Computed values

amorphous phase of TiSi$_2$O$_6$, reaction Si-O + H2O → Si-OH + H-O of one molecule with one Si-O bond, site selected as typical, Si–O distance 1.61 Å, first shell of 4 O for the attacked Si and 2 Si for the leaving O, Si–O–Si = 155° by transition-state theory on r2SCAN+rVV10 (remark: not checked against measurements; a learned potential made the glass; other bonds change too; the search is unsure in glasses with a metal; no tunnelling or back reaction) -> log₁₀ of the pseudo-first-order rate constant per bond in s⁻¹, in equilibrium with gas at 1 bar and 400 °C -4.1, log₁₀ of the pseudo-first-order rate constant per bond in s⁻¹, in equilibrium with gas at 1 bar and 900 °C -0.2
amorphous phase of CaMgSi$_2$O$_6$, reaction Si-O + NH3 → Si-NH2 + H-O of one molecule with one Si-O bond, at a representative 1.68 Å Si–O bond, with the attacked Si coordinated by 4 O, and the leaving O by 2 Si and 1 Ca at 89° and 124° to that bond by transition-state theory on r2SCAN+rVV10 (remark: not checked against measurements; a learned potential made the glass; other bonds change too; the search is unsure in glasses with a metal; the highest of 2 saddles; rough, as the saddle's unstable mode wasn't resolved; includes a lasting rearrangement of the glass; no tunnelling or back reaction) -> log₁₀ of the pseudo-first-order rate constant per bond in s⁻¹, in equilibrium with gas at 1 bar and 400 °C -11.5, log₁₀ of the pseudo-first-order rate constant per bond in s⁻¹, in equilibrium with gas at 1 bar and 900 °C -4.7